Relaxed structures from a DFT study of these cases:
- the reaction YCl3* + PEt3(g) → YCl3(PEt3)* at a top Y atom (originally bonded to 5 O) on bare bixbyite Y2O3(111)
- the reaction YCl3(PEt3)* + 3 H* (on O) → Y vacancy holding 3 H + YCl3(PEt3)(g) at a top Y atom (originally bonded to 5 O) on bare bixbyite Y2O3(111)
- the reaction Y* + 3 HCl(g) + PEt3(g) → Y vacancy holding 3 H + YCl3(PEt3)(g) at a top Y atom (originally bonded to 5 O) on bare bixbyite Y2O3(111)
- the etch reaction 1/2 Y2O3(s) + 3 HCl(g) + PEt3(g) → YCl3(PEt3)(g) + 1.5 H2O(g) of bulk Y2O3 (Ia-3)
- a top Y atom (originally bonded to 5 O) carrying 3 Cl (the surface has 3 H on its O atoms) on bare bixbyite Y2O3(111)
- a top Y atom (originally bonded to 5 O) carrying 3 Cl and 1 PEt3 (the surface has 3 H on its O atoms) on bare bixbyite Y2O3(111)

They can include metastable forms and reference structures, such as a clean host or a free molecule. Learned potentials proposed many of the starting structures, and made any amorphous part.

A slab (C6Cl3H18O72PY48), relaxed in r2SCAN+rVV10 with the first 40 atoms held:
148
Lattice="14.9658 0 0 -7.4829 12.9608 0 0 0 27.5" pbc="T T F"
O -0.028 6.558 6
O -1.793 9.699 6
O 1.81 9.658 6
O 3.585 6.307 6.317
O -3.818 6.697 6.316
O 0.222 12.912 6.317
O 9.199 3.11 6.449
O 7.665 6.412 6.45
O 10.955 0.029 6.457
O 5.573 3.434 6.451
O 2.027 3.454 6.459
O 9.457 9.473 6.458
Y -0.003 8.639 6.75
Y 7.278 2.026 6.811
Y 9.565 5.29 6.811
Y 5.596 5.64 6.811
Y -1.866 5.791 6.893
Y 3.394 8.45 6.894
Y -1.538 11.675 6.894
Y 11.103 2.109 7.04
Y 3.754 2.286 7.041
Y 1.62 5.534 7.039
Y 7.582 8.562 7.041
Y -3.504 8.785 7.039
Y 1.873 11.597 7.039
Y 0.318 2.337 7.259
Y -5.621 11.512 7.259
Y 5.294 12.068 7.259
O 1.976 0.774 7.368
O 13.301 1.325 7.368
O 7.161 10.857 7.368
O 5.379 0.816 7.641
O 11.563 4.25 7.64
O 5.496 7.889 7.642
O -0.355 4.382 7.806
O 3.86 10.463 7.805
O -3.515 11.071 7.805
O -1.696 7.598 8.076
O 1.743 7.694 8.076
O -0.058 10.624 8.076
O 7.59 2.275 9.012
O 5.65 5.284 8.967
O 9.216 5.397 8.957
O 10.984 1.928 9.238
O 3.622 2.473 9.216
O 7.826 8.565 9.205
O 1.977 5.138 9.349
O -4.058 8.646 9.352
O -5.798 11.646 9.433
O 5.514 12.149 9.442
O 2.041 12.178 9.407
O 0.273 2.085 9.455
Y 2.144 0.874 9.808
Y 11.058 4.179 9.763
Y 5.84 7.444 9.817
Y 7.171 10.652 9.819
Y 5.628 1.324 9.866
Y 13.094 1.375 9.903
Y 0.013 4.31 10.002
Y 7.416 4.337 9.971
Y -3.753 10.779 10.002
Y 3.719 10.768 9.998
Y 3.915 4.486 10.223
Y 1.781 7.29 10.206
Y 9.374 7.276 10.22
Y -2.152 7.741 10.18
Y 0.288 10.952 10.221
Y 9.13 1.213 10.37
O -0.321 6.499 10.605
O 5.463 9.441 10.648
O 1.95 9.483 10.631
O -1.726 9.91 10.579
O -1.998 3.499 10.69
O -3.426 12.919 10.691
O 11.343 6.137 10.799
O 3.885 6.77 10.758
O 7.225 0.073 10.943
O 5.709 3.257 11.002
O 7.453 6.349 11.007
O 9.287 3.495 11.059
O 1.684 0.986 11.948
H 9.359 4.043 11.899
O 7.573 10.916 11.947
O 13.055 0.965 12.082
O 3.71 11.093 12.148
O 0.331 4.214 12.243
O -3.949 10.539 12.256
O 3.308 4.362 12.377
O 9.603 7.747 12.43
O 0.163 10.685 12.542
O 9.596 0.969 12.552
O 1.568 7.382 12.692
O -2.01 7.82 12.673
Y -0.333 6.288 12.775
Y -1.883 9.982 12.751
Y -1.505 3.079 12.943
Y 3.744 6.559 12.929
Y 2.172 9.662 12.909
Y -4.053 12.804 12.934
Y 11.191 6.263 12.968
Y 5.631 9.891 12.952
Y 1.887 2.804 13.14
O 5.663 5.631 13.099
Y 5.388 3.38 13.201
Y 7.636 6.5 13.217
Y 9.02 9.859 13.154
Y 0.25 12.905 13.208
O 7.176 2.134 13.297
O 9.409 4.899 13.288
Y 3.953 12.841 13.346
Y 7.438 12.9 13.279
O -2.042 5.112 13.578
O 3.981 8.603 13.554
O 3.825 1.882 13.682
O 7.277 8.59 13.692
O -1.966 12.065 13.887
O 0.055 2.03 14.021
O 5.727 11.786 14.041
O -5.703 11.872 14.016
Y 8.927 2.924 14.193
O 2.147 11.575 14.291
Cl 11.591 2.222 14.819
H -1.999 12.403 14.79
H 9.858 6.423 15.228
H 1.956 11.745 15.22
Cl 7.012 4.48 15.417
H -3.629 7.394 15.565
Cl 8.183 0.781 15.858
H 11.983 5.058 15.885
C 10.59 6.71 15.996
C 11.252 5.469 16.59
H 10.035 7.284 16.738
P 10.064 4.098 16.964
H 10.719 1.095 17.37
H -3.174 5.737 17.505
H 12.15 3.101 17.585
H 8.357 5.65 17.611
C 11.167 3.097 18.064
H 7.498 3.318 18.182
C 8.952 4.929 18.177
C 10.727 1.656 18.303
H 9.722 1.595 18.72
C 8.021 3.957 18.896
H 9.563 5.489 18.895
H 11.412 1.162 18.993
H 11.271 3.642 19.009
H 7.272 4.499 19.476
H 8.572 3.317 19.586

A slab (C6Cl3H18O72PY48), relaxed in r2SCAN+rVV10 with the first 40 atoms held:
148
Lattice="14.9658 0 0 -7.4829 12.9608 0 0 0 27.5" pbc="T T F"
O -0.028 6.558 6
O -1.793 9.699 6
O 1.81 9.658 6
O 3.585 6.307 6.317
O -3.818 6.697 6.316
O 0.222 12.912 6.317
O 9.199 3.11 6.449
O 7.665 6.412 6.45
O 10.955 0.029 6.457
O 5.573 3.434 6.451
O 2.027 3.454 6.459
O 9.457 9.473 6.458
Y -0.003 8.639 6.75
Y 7.278 2.026 6.811
Y 9.565 5.29 6.811
Y 5.596 5.64 6.811
Y -1.866 5.791 6.893
Y 3.394 8.45 6.894
Y -1.538 11.675 6.894
Y 11.103 2.109 7.04
Y 3.754 2.286 7.041
Y 1.62 5.534 7.039
Y 7.582 8.562 7.041
Y -3.504 8.785 7.039
Y 1.873 11.597 7.039
Y 0.318 2.337 7.259
Y -5.621 11.512 7.259
Y 5.294 12.068 7.259
O 1.976 0.774 7.368
O 13.301 1.325 7.368
O 7.161 10.857 7.368
O 5.379 0.816 7.641
O 11.563 4.25 7.64
O 5.496 7.889 7.642
O -0.355 4.382 7.806
O 3.86 10.463 7.805
O -3.515 11.071 7.805
O -1.696 7.598 8.076
O 1.743 7.694 8.076
O -0.058 10.624 8.076
O 7.591 2.274 9.012
O 5.649 5.284 8.967
O 9.216 5.398 8.956
O 10.984 1.928 9.238
O 3.622 2.473 9.216
O 7.826 8.565 9.205
O 1.977 5.138 9.35
O -4.058 8.645 9.352
O -5.798 11.646 9.433
O 5.514 12.149 9.442
O 2.04 12.178 9.407
O 0.273 2.085 9.456
Y 2.144 0.874 9.808
Y 11.058 4.178 9.763
Y 5.84 7.444 9.817
Y 7.172 10.652 9.819
Y 5.628 1.323 9.867
Y 13.094 1.375 9.904
Y 0.012 4.31 10.002
Y 7.415 4.337 9.97
Y -3.753 10.779 10.002
Y 3.719 10.768 9.998
Y 3.915 4.486 10.223
Y 1.781 7.29 10.205
Y 9.374 7.276 10.22
Y -2.152 7.74 10.18
Y 0.289 10.952 10.221
Y 9.13 1.214 10.37
O -0.32 6.499 10.606
O 5.463 9.441 10.648
O 1.951 9.483 10.631
O -1.726 9.91 10.579
O -1.998 3.499 10.69
O -3.425 12.919 10.691
O 11.344 6.136 10.799
O 3.885 6.77 10.758
O 7.226 0.073 10.944
O 5.709 3.257 11.001
O 7.453 6.349 11.007
O 9.285 3.495 11.056
O 1.685 0.985 11.948
H 9.359 4.043 11.897
O 7.573 10.915 11.947
O 13.056 0.966 12.083
O 3.71 11.094 12.147
O 0.331 4.213 12.243
O -3.949 10.538 12.256
O 3.308 4.362 12.377
O 9.603 7.746 12.43
O 0.163 10.683 12.542
O 9.597 0.975 12.555
O 1.568 7.382 12.692
O -2.011 7.819 12.671
Y -0.332 6.288 12.776
Y -1.883 9.981 12.751
Y -1.503 3.078 12.945
Y 3.743 6.56 12.929
Y 2.172 9.663 12.909
Y -4.053 12.803 12.934
Y 11.192 6.261 12.967
Y 5.631 9.891 12.952
Y 1.888 2.804 13.14
O 5.663 5.631 13.098
Y 5.388 3.38 13.2
Y 7.637 6.499 13.216
Y 9.02 9.858 13.154
Y 0.25 12.905 13.208
O 7.175 2.133 13.298
O 9.41 4.894 13.283
Y 3.954 12.843 13.346
Y 7.439 12.899 13.279
O -2.041 5.112 13.58
O 3.981 8.604 13.554
O 3.825 1.882 13.682
O 7.277 8.589 13.692
O -1.964 12.064 13.888
O 0.056 2.029 14.022
O 5.727 11.786 14.041
O -5.702 11.871 14.016
Y 8.93 2.92 14.188
O 2.146 11.577 14.29
Cl 11.594 2.221 14.822
H -1.996 12.403 14.791
H 9.856 6.403 15.217
H 1.955 11.749 15.218
Cl 7.017 4.483 15.412
H -3.649 7.394 15.574
Cl 8.181 0.781 15.858
H 11.98 5.063 15.907
C 10.571 6.703 15.995
C 11.238 5.471 16.603
H 9.997 7.272 16.726
P 10.058 4.09 16.969
H 10.726 1.092 17.361
H -3.201 5.747 17.522
H 12.15 3.105 17.591
H 8.349 5.638 17.622
C 11.166 3.091 18.067
H 7.472 3.312 18.166
C 8.94 4.91 18.184
C 10.733 1.647 18.298
H 9.731 1.577 18.718
C 8.003 3.934 18.889
H 9.549 5.461 18.91
H 11.425 1.152 18.982
H 11.263 3.632 19.016
H 7.261 4.473 19.479
H 8.55 3.277 19.566

A slab (C6Cl3H18O72PY48), relaxed in r2SCAN+rVV10 with the first 40 atoms held:
148
Lattice="14.9658 0 0 -7.4829 12.9608 0 0 0 27.5" pbc="T T F"
O -0.028 6.558 6
O -1.793 9.699 6
O 1.81 9.658 6
O 3.585 6.307 6.317
O -3.818 6.697 6.316
O 0.222 12.912 6.317
O 9.199 3.11 6.449
O 7.665 6.412 6.45
O 10.955 0.029 6.457
O 5.573 3.434 6.451
O 2.027 3.454 6.459
O 9.457 9.473 6.458
Y -0.003 8.639 6.75
Y 7.278 2.026 6.811
Y 9.565 5.29 6.811
Y 5.596 5.64 6.811
Y -1.866 5.791 6.893
Y 3.394 8.45 6.894
Y -1.538 11.675 6.894
Y 11.103 2.109 7.04
Y 3.754 2.286 7.041
Y 1.62 5.534 7.039
Y 7.582 8.562 7.041
Y -3.504 8.785 7.039
Y 1.873 11.597 7.039
Y 0.318 2.337 7.259
Y -5.621 11.512 7.259
Y 5.294 12.068 7.259
O 1.976 0.774 7.368
O 13.301 1.325 7.368
O 7.161 10.857 7.368
O 5.379 0.816 7.641
O 11.563 4.25 7.64
O 5.496 7.889 7.642
O -0.355 4.382 7.806
O 3.86 10.463 7.805
O -3.515 11.071 7.805
O -1.696 7.598 8.076
O 1.743 7.694 8.076
O -0.058 10.624 8.076
O 7.59 2.275 9.012
O 5.65 5.284 8.968
O 9.217 5.398 8.958
O 10.984 1.928 9.238
O 3.622 2.473 9.216
O 7.827 8.565 9.205
O 1.978 5.137 9.349
O -4.058 8.645 9.352
O -5.798 11.646 9.433
O 5.513 12.149 9.442
O 2.039 12.177 9.406
O 0.273 2.086 9.455
Y 2.144 0.874 9.808
Y 11.057 4.178 9.763
Y 5.841 7.444 9.818
Y 7.171 10.652 9.819
Y 5.628 1.322 9.867
Y 13.094 1.375 9.903
Y 0.013 4.31 10.001
Y 7.416 4.337 9.971
Y -3.754 10.779 10.002
Y 3.718 10.766 9.998
Y 3.916 4.486 10.224
Y 1.78 7.29 10.204
Y 9.375 7.276 10.222
Y -2.153 7.74 10.181
Y 0.287 10.952 10.222
Y 9.13 1.21 10.369
O -0.322 6.498 10.606
O 5.463 9.441 10.648
O 1.949 9.483 10.631
O -1.726 9.909 10.579
O -1.998 3.5 10.689
O -3.426 12.919 10.691
O 11.343 6.136 10.802
O 3.883 6.772 10.755
O 7.223 0.073 10.947
O 5.711 3.254 11.003
O 7.457 6.352 11.005
O 9.284 3.494 11.06
O 1.685 0.986 11.948
H 9.358 4.04 11.901
O 7.571 10.918 11.947
O 13.056 0.965 12.08
O 3.711 11.091 12.147
O 0.331 4.215 12.242
O -3.95 10.54 12.255
O 3.308 4.362 12.377
O 9.605 7.747 12.436
O 9.593 0.96 12.543
O 0.162 10.683 12.543
O 1.567 7.382 12.692
O -2.012 7.82 12.674
Y -0.333 6.288 12.776
Y -1.884 9.981 12.752
Y -1.504 3.081 12.94
Y 3.743 6.561 12.926
Y 2.171 9.662 12.908
Y -4.053 12.804 12.934
Y 11.195 6.261 12.972
Y 5.63 9.893 12.952
Y 1.886 2.804 13.141
O 5.663 5.634 13.075
Y 5.385 3.381 13.199
Y 7.637 6.502 13.216
Y 9.019 9.86 13.154
Y 0.253 12.905 13.214
O 7.168 2.125 13.322
O 9.405 4.901 13.293
Y 3.95 12.842 13.342
Y 7.436 12.9 13.277
O -2.041 5.112 13.584
O 3.98 8.603 13.555
O 3.823 1.883 13.684
O 7.277 8.593 13.693
O -1.966 12.062 13.893
O 0.054 2.029 14.021
O 5.725 11.789 14.041
O -5.703 11.873 14.016
Y 8.919 2.933 14.206
O 2.144 11.573 14.289
Cl 11.582 2.233 14.791
H -2.013 12.394 14.797
H 1.968 11.745 15.221
H 9.964 6.233 15.288
Cl 6.993 4.503 15.402
H -3.539 7.193 15.726
Cl 8.241 0.791 15.883
H 12.006 4.863 16.124
C 10.636 6.532 16.105
C 11.231 5.29 16.769
H 10.029 7.122 16.794
P 9.967 3.959 17.012
H 11.712 2.391 17.458
H 8.278 5.522 17.688
H 11.698 5.564 17.72
H 7.278 3.227 17.978
H 10.198 1.878 18.145
C 10.869 2.737 18.059
C 8.816 4.735 18.221
C 7.82 3.723 18.783
H 9.391 5.212 19.022
H 8.32 2.953 19.372
C 11.346 3.196 19.433
H 12.045 4.031 19.364
H 7.092 4.216 19.429
H 11.866 2.38 19.94
H 10.52 3.504 20.075

A slab (C6Cl3H18O72PY48), relaxed in r2SCAN+rVV10 with the first 40 atoms held:
148
Lattice="14.9658 0 0 -7.4829 12.9608 0 0 0 27.5" pbc="T T F"
O -0.028 6.558 6
O -1.793 9.699 6
O 1.81 9.658 6
O 3.585 6.307 6.317
O -3.818 6.697 6.316
O 0.222 12.912 6.317
O 9.199 3.11 6.449
O 7.665 6.412 6.45
O 10.955 0.029 6.457
O 5.573 3.434 6.451
O 2.027 3.454 6.459
O 9.457 9.473 6.458
Y -0.003 8.639 6.75
Y 7.278 2.026 6.811
Y 9.565 5.29 6.811
Y 5.596 5.64 6.811
Y -1.866 5.791 6.893
Y 3.394 8.45 6.894
Y -1.538 11.675 6.894
Y 11.103 2.109 7.04
Y 3.754 2.286 7.041
Y 1.62 5.534 7.039
Y 7.582 8.562 7.041
Y -3.504 8.785 7.039
Y 1.873 11.597 7.039
Y 0.318 2.337 7.259
Y -5.621 11.512 7.259
Y 5.294 12.068 7.259
O 1.976 0.774 7.368
O 13.301 1.325 7.368
O 7.161 10.857 7.368
O 5.379 0.816 7.641
O 11.563 4.25 7.64
O 5.496 7.889 7.642
O -0.355 4.382 7.806
O 3.86 10.463 7.805
O -3.515 11.071 7.805
O -1.696 7.598 8.076
O 1.743 7.694 8.076
O -0.058 10.624 8.076
O 7.594 2.27 9.01
O 5.651 5.287 8.962
O 9.215 5.414 8.959
O 10.983 1.931 9.242
O 3.619 2.475 9.214
O 7.819 8.553 9.207
O 1.976 5.143 9.348
O -4.07 8.643 9.36
O -5.807 11.645 9.436
O 5.53 12.144 9.444
O 2.053 12.181 9.412
O 0.27 2.092 9.456
Y 2.146 0.872 9.826
Y 11.057 4.182 9.765
Y 5.835 7.432 9.807
Y 7.186 10.643 9.808
Y 5.629 1.314 9.869
Y 13.094 1.377 9.906
Y 7.416 4.319 9.946
Y 0.01 4.315 10.003
Y -3.747 10.79 10.004
Y 3.714 10.776 9.982
Y 3.914 4.48 10.214
Y 1.782 7.292 10.202
Y 9.365 7.278 10.234
Y -2.154 7.759 10.19
Y 0.297 10.951 10.226
Y 9.126 1.206 10.408
O -0.319 6.511 10.61
O 5.465 9.441 10.634
O 1.982 9.477 10.625
O -1.723 9.927 10.562
O -2.001 3.505 10.691
O -3.428 12.923 10.688
O 11.321 6.155 10.815
O 3.892 6.771 10.755
O 7.231 0.069 10.922
O 5.711 3.265 10.995
O 9.281 3.492 11.044
O 7.445 6.327 11.025
O 1.671 0.981 11.949
H 9.369 4.044 11.884
O 7.586 10.796 11.979
O 13.065 0.959 12.082
O 3.744 11.095 12.145
O 0.327 4.224 12.245
O -4 10.482 12.224
O 3.313 4.373 12.36
O 9.484 7.719 12.506
O 0.222 10.645 12.518
O 9.598 1.006 12.599
O 1.582 7.385 12.71
O -2.032 7.807 12.671
Y -0.339 6.302 12.78
Y -1.863 10.046 12.755
Y -1.499 3.076 12.942
Y 3.745 6.553 12.92
Y 2.183 9.654 12.914
Y 5.579 9.966 12.869
Y 11.213 6.283 12.979
Y -3.928 12.802 12.998
Y 1.889 2.8 13.121
O 5.671 5.643 13.132
Y 5.383 3.378 13.199
O 9.43 4.862 13.25
Y 7.697 6.341 13.212
Y 9.109 9.907 13.182
Y 0.061 12.866 13.247
O 7.16 2.137 13.272
Y 7.468 12.917 13.281
Y 3.926 12.851 13.373
O -2.049 5.108 13.575
O 4.053 8.597 13.552
O -1.953 12.059 13.585
O 3.818 1.925 13.68
O 0.063 2.024 14.024
O 7.268 8.55 14.024
O 5.742 11.781 14.026
O -5.679 11.872 14.032
Y 8.978 2.817 14.112
O 2.218 11.504 14.318
Cl 11.661 2.199 14.838
H 6.819 8.545 14.877
H 9.88 6.343 15.234
H 1.972 11.716 15.225
Cl 7.1 4.5 15.388
H -3.627 7.346 15.573
Cl 8.303 0.788 15.835
H 12.029 5.032 15.917
C 10.601 6.652 16.003
C 11.282 5.428 16.612
H 10.032 7.221 16.739
P 10.115 4.03 16.965
H 10.809 1.041 17.361
H -3.161 5.711 17.532
H 12.22 3.073 17.59
H 8.396 5.563 17.636
C 11.236 3.044 18.065
H 7.542 3.213 18.141
C 8.989 4.831 18.189
C 10.83 1.593 18.299
H 9.838 1.508 18.741
C 8.055 3.838 18.874
H 9.591 5.377 18.926
H 11.542 1.106 18.967
H 11.326 3.586 19.014
H 7.297 4.361 19.46
H 8.602 3.183 19.553

A slab (C6Cl3H18O72PY48), relaxed in r2SCAN+rVV10 with the first 40 atoms held:
148
Lattice="14.9658 0 0 -7.4829 12.9608 0 0 0 27.5" pbc="T T F"
O -0.028 6.558 6
O -1.793 9.699 6
O 1.81 9.658 6
O 3.585 6.307 6.317
O -3.818 6.697 6.316
O 0.222 12.912 6.317
O 9.199 3.11 6.449
O 7.665 6.412 6.45
O 10.955 0.029 6.457
O 5.573 3.434 6.451
O 2.027 3.454 6.459
O 9.457 9.473 6.458
Y -0.003 8.639 6.75
Y 7.278 2.026 6.811
Y 9.565 5.29 6.811
Y 5.596 5.64 6.811
Y -1.866 5.791 6.893
Y 3.394 8.45 6.894
Y -1.538 11.675 6.894
Y 11.103 2.109 7.04
Y 3.754 2.286 7.041
Y 1.62 5.534 7.039
Y 7.582 8.562 7.041
Y -3.504 8.785 7.039
Y 1.873 11.597 7.039
Y 0.318 2.337 7.259
Y -5.621 11.512 7.259
Y 5.294 12.068 7.259
O 1.976 0.774 7.368
O 13.301 1.325 7.368
O 7.161 10.857 7.368
O 5.379 0.816 7.641
O 11.563 4.25 7.64
O 5.496 7.889 7.642
O -0.355 4.382 7.806
O 3.86 10.463 7.805
O -3.515 11.071 7.805
O -1.696 7.598 8.076
O 1.743 7.694 8.076
O -0.058 10.624 8.076
O 7.601 2.263 9.016
O 5.704 5.255 8.968
O 9.21 5.373 9.001
O 10.958 1.946 9.244
O 3.667 2.467 9.218
O 7.809 8.556 9.217
O 2.013 5.127 9.314
O 0.257 2.08 9.446
O -4.057 8.634 9.358
O -5.809 11.677 9.435
O 2.026 12.16 9.381
O 5.521 12.154 9.45
Y 5.604 1.295 9.847
Y 11.034 4.218 9.832
Y 5.808 7.451 9.815
Y 2.13 0.893 9.88
Y 13.089 1.39 9.88
Y 7.203 10.657 9.868
Y 0.014 4.32 9.979
Y 7.468 4.332 10.019
Y -3.756 10.787 10.001
Y 3.735 10.778 9.988
Y 3.927 4.497 10.146
Y 1.829 7.274 10.212
Y 9.382 7.291 10.243
Y -2.084 7.734 10.2
Y 0.252 10.871 10.211
Y 9.11 1.159 10.259
O -0.245 6.464 10.596
O 1.983 9.495 10.585
O -1.76 9.926 10.594
O -2.018 3.507 10.656
O 5.458 9.45 10.671
O -3.428 12.959 10.695
O 3.928 6.713 10.839
O 11.339 6.206 10.885
O 7.228 0.03 10.951
O 5.829 3.194 11.108
O 7.34 6.336 11.068
O 9.281 3.493 11.285
O 1.678 1.054 12.007
O 7.579 10.921 12.003
O 12.951 1.002 12.072
O 0.298 4.15 12.164
O 3.365 4.304 12.237
O -4.061 10.579 12.165
O 3.686 11.117 12.162
O 9.444 7.691 12.401
O 9.492 0.946 12.518
O 1.614 7.466 12.531
O -1.775 7.802 12.547
O 0.162 10.53 12.544
Y -0.17 6.209 12.842
Y 2.187 9.611 12.847
Y -1.525 3.121 12.899
Y -2.059 9.991 12.857
Y 5.637 9.943 12.957
Y -3.99 12.853 13.002
Y 5.145 3.461 13.142
Y 3.572 6.474 13.104
Y -3.564 6.728 13.098
Y 0.083 12.576 13.141
Y 7.464 6.744 13.21
Y 9.376 2.885 13.303
Y 1.812 2.964 13.307
Y 9.153 9.865 13.306
Y 3.985 12.843 13.341
Y 7.502 12.922 13.278
O -2.091 5.17 13.517
O 3.999 8.562 13.545
O 5.617 5.555 13.607
O -1.947 12.084 13.59
O 3.75 1.976 13.789
O 7.244 8.715 13.807
O -0.03 2.054 14.034
O 5.703 11.84 14.06
O -5.68 11.923 14.069
O 1.791 5.258 14.336
O -3.735 8.813 14.334
O 2.008 11.699 14.35
Cl 7.122 2.084 14.454
Cl 9.371 5.327 14.581
Cl 11.521 2.313 14.768
H 1.687 5.336 15.289
H -3.627 8.862 15.288
H 2.004 11.581 15.305
H 6.837 4.687 16.226
H 10.435 0.152 16.611
H 11.1 4.859 17.016
P 9.006 2.692 17.149
H 7.951 0.545 17.22
C 7.028 4.76 17.299
H 7.785 5.532 17.441
C 10.029 0.087 17.623
H 6.674 2.673 17.679
C 8.791 0.964 17.785
H 6.108 5.106 17.774
H 2.32 12 17.836
C 7.458 3.413 17.875
C 10.746 4.739 18.042
H 11.184 2.639 18.141
H 9.922 5.437 18.195
H 10.827 0.385 18.303
C 10.323 3.295 18.298
H 11.555 5.03 18.715
H 8.478 0.994 18.835
H 7.569 3.469 18.964
H 9.997 3.156 19.336

A slab (C6Cl3H18O72PY48), relaxed in r2SCAN+rVV10 with the first 40 atoms held:
148
Lattice="14.9658 0 0 -7.4829 12.9608 0 0 0 27.5" pbc="T T F"
O -0.028 6.558 6
O -1.793 9.699 6
O 1.81 9.658 6
O 3.585 6.307 6.317
O -3.818 6.697 6.316
O 0.222 12.912 6.317
O 9.199 3.11 6.449
O 7.665 6.412 6.45
O 10.955 0.029 6.457
O 5.573 3.434 6.451
O 2.027 3.454 6.459
O 9.457 9.473 6.458
Y -0.003 8.639 6.75
Y 7.278 2.026 6.811
Y 9.565 5.29 6.811
Y 5.596 5.64 6.811
Y -1.866 5.791 6.893
Y 3.394 8.45 6.894
Y -1.538 11.675 6.894
Y 11.103 2.109 7.04
Y 3.754 2.286 7.041
Y 1.62 5.534 7.039
Y 7.582 8.562 7.041
Y -3.504 8.785 7.039
Y 1.873 11.597 7.039
Y 0.318 2.337 7.259
Y -5.621 11.512 7.259
Y 5.294 12.068 7.259
O 1.976 0.774 7.368
O 13.301 1.325 7.368
O 7.161 10.857 7.368
O 5.379 0.816 7.641
O 11.563 4.25 7.64
O 5.496 7.889 7.642
O -0.355 4.382 7.806
O 3.86 10.463 7.805
O -3.515 11.071 7.805
O -1.696 7.598 8.076
O 1.743 7.694 8.076
O -0.058 10.624 8.076
O 7.597 2.27 9.012
O 5.697 5.252 8.965
O 9.208 5.372 8.997
O 10.962 1.946 9.249
O 3.665 2.469 9.218
O 7.811 8.555 9.213
O 2.002 5.133 9.324
O -4.066 8.633 9.353
O -5.815 11.681 9.436
O 5.527 12.146 9.442
O 2.036 12.163 9.381
O 0.253 2.077 9.452
Y 11.033 4.215 9.833
Y 5.808 7.433 9.802
Y 7.202 10.659 9.847
Y 2.137 0.9 9.868
Y 5.613 1.292 9.858
Y 13.085 1.372 9.913
Y 0.009 4.321 9.985
Y 7.465 4.331 10.017
Y -3.758 10.787 9.999
Y 3.73 10.779 9.979
Y 3.917 4.502 10.146
Y 9.102 1.16 10.249
Y 1.824 7.302 10.23
Y 9.381 7.289 10.237
Y -2.091 7.736 10.198
Y 0.24 10.874 10.22
O -0.249 6.468 10.602
O 1.997 9.525 10.605
O -1.78 9.922 10.574
O 4.053 0.004 10.702
O 12.938 3.487 10.681
O 5.473 9.427 10.651
O 3.922 6.722 10.836
O 11.334 6.204 10.883
O 7.245 0.031 10.952
O 5.823 3.2 11.105
O 7.335 6.336 11.068
O 9.271 3.526 11.285
O 1.676 1.069 12.001
O 7.523 10.954 12.006
O 13.006 0.934 12.114
O 3.835 11.111 12.148
O 0.289 4.152 12.174
O 3.363 4.317 12.239
O -4.08 10.593 12.159
O 9.433 7.702 12.393
O 9.528 1.001 12.482
O -1.793 7.796 12.547
O 0.11 10.48 12.498
O 1.603 7.483 12.554
Y -0.178 6.222 12.843
Y -1.533 3.109 12.912
Y 2.185 9.702 12.905
Y 5.629 9.879 12.865
Y -2.063 9.991 12.852
Y -3.96 12.853 13.013
Y 5.149 3.474 13.141
Y 3.553 6.491 13.101
Y -3.574 6.726 13.096
Y 0.057 0.033 13.169
Y 7.463 6.747 13.207
Y 0.15 12.519 13.197
Y 9.371 2.923 13.3
Y 1.82 2.995 13.323
Y 9.152 9.88 13.3
Y 3.743 12.791 13.4
O -2.109 5.16 13.519
O 4.017 8.571 13.531
O 5.617 5.57 13.603
O -1.947 12.059 13.614
O 3.75 1.986 13.782
O 7.236 8.73 13.803
O -0.014 2.054 14.045
O -5.708 11.943 14.049
O 2.008 11.681 14.105
O 1.803 5.247 14.349
O -3.772 8.817 14.33
O 5.688 11.809 14.279
Cl 7.127 2.083 14.423
Cl 9.363 5.35 14.593
Cl 11.511 2.285 14.765
H 5.838 11.611 15.208
H 1.692 5.343 15.299
H -3.643 8.871 15.281
H 6.925 4.824 16.333
H 2.376 12.758 16.35
H 11.356 4.671 16.77
P 9.031 2.711 17.132
C 9.953 0.036 17.413
C 7.138 4.841 17.404
H 7.887 0.64 17.547
H 10.955 0.432 17.593
H 7.933 5.57 17.569
H 6.707 2.754 17.693
C 10.957 4.711 17.785
H 10.194 5.491 17.81
C 8.868 1.014 17.856
C 7.52 3.454 17.911
H 6.244 5.206 17.913
H 2.387 12.055 17.96
H 11.198 2.608 18.147
C 10.4 3.354 18.204
H 11.766 5.018 18.452
H 8.842 1.101 18.949
H 7.647 3.456 19
H 10.056 3.371 19.245
